Task: estimate the DFT-r2SCAN result for Fe at the Ru position (Fe_Ru) in Ru-Pd-Ga compound RuPdGa2 in Fm-3m (sublattice concentration 1/8).
Answer: a-axis length 6.049 angstrom, average nearest-neighbor distance at the 8-coordinate dopant site 2.588 angstrom and change in average atomic volume -0.294 %